First-principles data

ZnN2H4Te (P2_1, #4), neutral H monovacancy (site 4 of 4), supercell size: 32 atoms; HSE06 (remark: doubtful: differences from other cells or methods may come from unequal k-meshes, smearings or other settings); largest spin moment on one atom 0.261 μB
silver nickelate (C2/c, #15), (001) face, film thickness 7.4 Å; HSE12; largest spin moment on one atom 1.027 μB
delafossite YCuO2 (R-3m, #166), Rh-on-Cu substitution, 14.3% Rh doping; PBEsol (remark: doubtful: differences from other cells or methods may come from unequal k-meshes, smearings or other settings); largest spin moment on one atom 1.222 μB
Cs4NiO4 (C2/m, #12); HSE06; largest spin moment on one atom 1.026 μB
lutetium fluoride (Pm-3m, #221), neutral Cu at an interstitial site, supercell size: 32 atoms; PBEsol (remark: doubtful: two programs disagree under PBEsol); largest spin moment on one atom 0.540 μB
Cs4RuO4 (I4/m, #87), (100) face, film thickness 17.0 Å; r2SCAN+D3(BJ) (remark: not the ground state); largest spin moment on one atom 1.142 μB
GdVO4 (I41/a), (001) surface, 11.3 Å film; r2SCAN; largest spin moment on one atom 6.935 μB
Ca3RuO6 (R-3, #148); MS-PBEl; largest spin moment on one atom 1.454 μB
BaSr3Cu2Si4O14 (Cm, #8); AM05+U; largest spin moment on one atom 0.775 μB
Al6BAs7 (R3m, #160), neutral As monovacancy (site 4 of 7), supercell size: 56 atoms; r2SCAN; largest spin moment on one atom 0.096 μB
Cs2MnSnTe4 (Fddd), (001) surface, 19.0 Å film; PBEsol; largest spin moment on one atom 4.234 μB
RbTbCdTe3 (Cmcm, #63); r2SCAN (remark: not the ground state); largest spin moment on one atom 5.779 μB
MnSbS2Cl (Pnma); sX-LDA (remark: not the ground state); largest spin moment on one atom 4.687 μB
Zn2GeSi2O8 (P-1, #2), neutral Si monovacancy, supercell size: 26 atoms; r2SCAN (remark: doubtful); largest spin moment on one atom 0.750 μB
LiFePb2O6 (C2/c, #15), (010) face, film thickness 7.9 Å; HSE06 (remark: not the ground state); largest spin moment on one atom 3.506 μB
Tl2ReCl6 (Fm-3m, #225), (111) face, film thickness 5.6 Å; HSE06 (remark: not the ground state); largest spin moment on one atom 2.104 μB